formula; space group; system; functional; calculated band gap [eV]; expt.
HfSi2GeSe8; Cmm2, orthorhombic; -; TASK; 0.00; -
Ba2ZnGe; Amm2, orthorhombic; -; v2-sregTM; 0.00; -
zinc-blende Si0.5Ge0.5; -; -; PBE0-1/3; 2.21; Si0.5Ge0.5 (alloy, amorphous): optical gap 1.43 eV (film, hydrogenated a-Si,Ge:H, about 50 at.% Ge, magnetron sputtered, Tauc plot)
Pb2MgN6C6O6; R-3, rhombohedral; -; RS-DDH; 5.65; -
SnGe2S6; C2/c, monoclinic; constrained to the SnGe2Se6 lattice; GW (G₀W₀@r2SCAN); 3.08; -
Sc2GeO4; R-3m, rhombohedral; -; rVV10; 0.00; -
Cu2ZnSnS2Se2; C2, monoclinic; -; ωB97X; 5.44; -
SrB2SiS6; P1, triclinic; constrained to the BaB2SiS6 lattice; GGA-PBEsol; 2.64; -
Ta4GaInC2; P-6m2, hexagonal; -; HSE06 hybrid DFT; 0.00; -
SnGeSi6; P-42m; -1.2% biaxial strain in the (001) plane; r2SCANh; 0.61; -
Sr2MgWO6; P-1, triclinic; -; PBE0-1/3; 5.99; Sr2MgWO6 (phase not stated): optical gap 3.6 eV (absorption onset, approximate)
Ca6SSe5; C2/m, monoclinic; -; GW (G₀W₀@HSE06); 4.00; -
YAP (YAlO3); -; ε_biax = -1.6% in the (001) plane; HSE06 hybrid DFT; 7.20; -
ZnNiSb2; P-3m1; on the lattice of AuNiSb2; HISS; 0.00; -
Rb2Po; I4/mmm; -; HSE06 hybrid DFT; 2.15; -
Ba2ZrPbO6; Fm-3m, cubic; +1% uniaxial strain parallel to [111]; HSE06 hybrid DFT; 3.79; -